First-principles data

Q: What does HSE give for ZnHg3S2Se2 [C2] (remark: doubtful: it includes the strain energy of another functional's geometry)?
A: The mixing energy relative to Hg2SSe and Zn2SSe in the I-42d structure is 6.293 meV per atom.

Q: What does r²SCAN give for Zn3HgS2Se2 [C2] (remark: doubtful: it includes the strain energy of another functional's geometry)?
A: The mixing energy relative to Hg2SSe and Zn2SSe in the I-42d structure is 9.887 meV per atom.